Simulation summary

| crystal | space group | method | result |
|---|---|---|---|
| tetragonal thallium gold sulfide TlAuS2 | P4/mbm | r2SCAN | atomic volume 25.2 Å³/atom |
| Zr6MnSb2 | P-62m | r2SCAN | theoretical density 7.15 g/cm3; decomposition energy (negative if stable) -10 meV per atom; cohesive energy of the solid 5.27 eV atom⁻¹; density of states at the Fermi level 0.56 per eV per atom |
| orthorhombic niobium ruthenium sulfide NbRuS4 | Pnma | r²SCAN+rVV10 | net spin moment 0.00 μB per atom |
| triclinic WSb2Se5 | P1 | r²SCAN+rVV10 | theoretical electronic band gap 0.69 eV |